compound; system; functional; remark; result
methylated amorphous SiO2 (a model of SiOCH), with 2.8 Si-CH3 and 1.4 OH per nm²; "bis(cyclopentadienyl)cobalt adsorbed on a full inhibitor layer of acetic acid (bound by AcOH + OH* → C2H3O2* + H2O; 0.7 per nm²), 1.45 nm² cell, gas at 10 Pa"; transition-state theory on rev-vdW-DF2//r²SCAN+rVV10; "not checked against measurements; one patch of a glass that a learned potential made; the slab may have a lower form; with estimated vibrations"; log10(θ) at adsorption-desorption equilibrium for the intact molecule, 250 °C, reactions ignored -7.8
amorphous TiO2 with 4.1 OH per nm²; "MoCl5 adsorbed on a full inhibitor layer of 3-hexyne (bound by hexyne + H* → C6H11*; 2.7 per nm²), 1.46 nm² cell, gas at 10 Pa"; transition-state theory on r²SCAN+rVV10; "not checked against measurements; one patch of a glass that a learned potential made; with estimated vibrations"; log10(θ) at adsorption-desorption equilibrium for the intact molecule, 400 °C, reactions ignored -7.7
TiN(111) capped by 1 ML O in the next-layer N positions, with one in three O bearing H; tetrakis(dimethylamido)zirconium adsorbed, 0.93 nm² supercell, gas pressure 10 Pa; transition-state theory on r²SCAN+rVV10; "not checked against measurements; a lower, reacted state exists"; log10(θ) at adsorption-desorption equilibrium for the intact molecule, 250 °C, reactions ignored -8.7
amorphous Al2O3 with 7.2 OH per 100 Å² of surface; "dicarbonyl(methylcyclopentadienyl)(nitrosyl)molybdenum adsorbed on a full inhibitor layer of aniline (bound by aniline + OH* → C6H6N* + H2O; 4.5 per nm²), 1.11 nm² supercell, gas pressure 10 Pa"; transition-state theory on rev-vdW-DF2//r²SCAN+rVV10; "not checked against measurements; one patch of a glass that a learned potential made; the slab has a lower form; with estimated vibrations"; log10(θ) at adsorption-desorption equilibrium for the intact molecule, 250 °C, reactions ignored -9.8
amorphous Si3N4 with 4.3 NH2 and 4.3 NH per 100 Å² of surface; butanal adsorbed, 1.16 nm² supercell, gas pressure 10 Pa; transition-state theory on optB88-vdW//r²SCAN+rVV10; "not checked against measurements; one patch of a glass that a learned potential made; the slab has a lower form"; log10(θ) at adsorption-desorption equilibrium for the intact molecule, 250 °C, reactions ignored -6.0
bare Cu(111); "methoxo(methyl)bis(methylcyclopentadienyl)hafnium adsorbed on a full inhibitor layer of 3-hexyne (bound by hexyne → C6H9* + ½ H2; 2.7 per nm²), less one molecule per cell,, 1.48 nm² cell, gas at 10 Pa"; transition-state theory on rev-vdW-DF2//r²SCAN+rVV10; "not checked against measurements; with estimated vibrations"; log10(θ) at adsorption-desorption equilibrium for the intact molecule, 250 °C, reactions ignored -7.7
clean (0001) surface of ruthenium; "RuO4 adsorbed on a full inhibitor layer of iodoethane (bound by EtI → C2H4* + I* + ½ H2; 2.5 per nm²), less one molecule per cell,, 1.57 nm² supercell, gas pressure 10 Pa"; transition-state theory on optB88-vdW//r²SCAN+rVV10; "not checked against measurements; with estimated vibrations"; log10(θ) at adsorption-desorption equilibrium for the intact molecule, 250 °C, reactions ignored 0.0
clean (110) surface of molybdenum; "tricarbonyl(cycloheptatriene)molybdenum adsorbed on a full inhibitor layer of ethanol (bound by EtOH → C2H5O* + ½ H2; 5.9 per nm²), less one molecule per cell,, 1.54 nm² supercell, gas pressure 10 Pa"; transition-state theory on rev-vdW-DF2//r²SCAN+rVV10; "not checked against measurements; it binds more strongly between the inhibitors; the reference layer relaxed to a lower form; with estimated vibrations"; log10(θ) at adsorption-desorption equilibrium for the intact molecule, 250 °C, reactions ignored -10.1
clean (110) surface of tungsten; "AlCl3 adsorbed on a full inhibitor layer of aniline (bound by aniline → C6H6N* + ½ H2; 2.0 per nm²), 1.48 nm² supercell, gas pressure 10 Pa"; transition-state theory on r²SCAN+rVV10; "not checked against measurements; with estimated vibrations"; log10(θ) at adsorption-desorption equilibrium for the intact molecule, 250 °C, reactions ignored 0.0
amorphous Ta2O5 with 4.7 OH per 100 Å² of surface; acetylacetone (enol) adsorbed, 1.27 nm² supercell, gas pressure 10 Pa; transition-state theory on ωB97M-V//r²SCAN+rVV10; "not checked against measurements; one patch of a glass that a learned potential made; the slab has a lower form"; log10(θ) at adsorption-desorption equilibrium for the intact molecule, 250 °C, reactions ignored -1.7
amorphous HfO2 with 6.7 OH per nm²; "tetrakis(dimethylamido)hafnium adsorbed on a full inhibitor layer of acetylacetone (enol) (bound by Hacac + OH* → C5H7O2* + H2O; 3.3 per nm²), less one molecule per cell,, 1.19 nm² cell, gas at 10 Pa"; transition-state theory on HSE06-D3(BJ)//r²SCAN+rVV10; "not checked against measurements; one patch of a glass that a learned potential made; with estimated vibrations"; log10(θ) at adsorption-desorption equilibrium for the intact molecule, 250 °C, reactions ignored -8.2